First-principles data

| Compound | Symmetry | System | Theory | Remark | Result |
|---|---|---|---|---|---|
| O_i near the a-Al₂O₃/a-SiO₂ interface | - | on the amorphous SiO₂ side of interface 1 at 5.6 Å, 1 O + 1 Si neighbours in the +1 state and 2 Si in the -2 state | TASK | one site in one model; a metastable level in HSE06; not converged with the cell's size; the same calculation in HSE06 missed its lab check | ε(0/-1) − E_VBM, a-Al₂O₃ 3.05 eV; ε(-1/-2) − E_VBM, a-Al₂O₃ 2.12 eV |
| alpha-Al₂O₃ | R3̄c, rhombohedral | calcium–zirconium complex (Ca_Al–Zr_Al), minimum-energy configuration at every charge state | HSE06 hybrid DFT | the supercell may bias an open shell's anisotropy; not checked against measurements | Fermi level above E_V at which the stable charge state changes between 0 and -1, for a hydrostatic volume change of -1.5% 6.644 eV; Fermi level above E_V at which the stable charge state changes between 0 and -1, for a hydrostatic volume change of +1.5% 6.524 eV; ε(0/-1) − E_VBM at -2% biaxial (001) strain 6.717 eV; ε(0/-1) − E_VBM at +2% biaxial (001) strain 6.225 eV; thermodynamic transition level (0/-1) relative to the valence band maximum, uniaxial stress along [100] giving -1% strain, energetically preferred orientation 6.603 eV; thermodynamic transition level (0/-1) relative to the valence band maximum, uniaxial stress along [100] giving +1% strain, energetically preferred orientation 6.519 eV |
| single zinc atom on the (211) face of tungsten | - | - | transition-state theory on RPBE with PBEsol's prefactor | the same calculation in r2SCAN+rVV10 missed its lab check on barriers | single-path hopping rate in the most favourable direction at 25 °C 5.8e+07 s⁻¹; single-path hopping rate in the most favourable direction at 100 °C 4.8e+08 s⁻¹; single-path hopping rate in the most favourable direction at 250 °C 5.4e+09 s⁻¹; single-path hopping rate in the most favourable direction at 400 °C 2.1e+10 s⁻¹ |
| hydroxylated (101) face of α-cristobalite SiO₂ with 4.9 OH nm⁻² present as single silanols | - | band of the rock of CH3 bonded to Si (the highest in wavenumber of 3 such; 3 modes per cell) at the reacting site before the step O-SiMe3* + AlMe2(OiPr) → O-AlMe(OiPr)* + SiMe4 (earlier: SiMe3(NMe2) binds at O-H and loses NMe2 as HNMe2), cell area 1.6 nm² | rev-vdW-DF2 | not checked against measurements | IR intensity per cell with the field normal to the surface 27 km/mol |